DFT results

r²SCAN+rVV10 run on BN2Sb (P3m1), selenium-for-nitrogen substitution (site 2 of 4), 25% Se finished: N(E) within ~0.4 eV of E_F = 0.153 states/eV per atom